Simulation summary

Crystal & Symmetry & System & Functional & Result \\
\hline
thiospinel ZnCo2S4 & - & neutral antisite sulfur on the cobalt sublattice (SCo), 28-atom supercell, referenced to the pure elements & MACE-MPA-0 (machine-learned potential) & E_form 2.74 eV \\
InGaAl4P6 & Cm, #8 & - & PBEsol & mass per unit volume 3.131 g/cm^3; average nearest-neighbour interatomic distance 2.374 angstrom; unit-cell parameter a 6.769 angstrom; lattice constant b 11.73 angstrom; cell parameter along the c axis 6.768 angstrom; cell angle beta (conventional cell) 109.3 deg \\